Simulation summary

[r2SCAN-D4//ωB97X-D3(BJ)] the gas-phase oxidative addition Cu(acac) + CH4 → CuH(acac)(CH3), acac: acetylacetonate (remark: the same calculation in ωB97M-V missed its lab check on transition metals' reaction enthalpies; a species has a lower, rearranged form; a species is a high-lying triplet, not what would really form): reaction enthalpy at 298 K = 197.2 kJ/mol
[PBE0-D3(BJ)//ωB97X-D3(BJ)] homogeneous gas-phase protolytic reaction between Al(CH3)(NH2)2 and NH3 producing Al(NH2)3 and CH4: reaction enthalpy at 298 K = -78.0 kJ/mol
[PW6B95-D3(BJ)//ωB97X-D3(BJ)] homogeneous gas-phase protolytic reaction between HfCl4 and PH3 producing Hf(PH2)Cl3 and HCl (remark: the same calculation in ωB97M-V missed its lab check on transition metals' reaction enthalpies): reaction enthalpy at 298 K = 142.7 kJ/mol
[CCSD(T)//ωB97X-D3(BJ)] ligand redistribution HfI4(g) + Al(C2H5)3(g) → Hf(C2H5)I3(g) + Al(C2H5)2I(g) (remark: not checked against measurements): reaction enthalpy at 298 K = 5.0 kJ/mol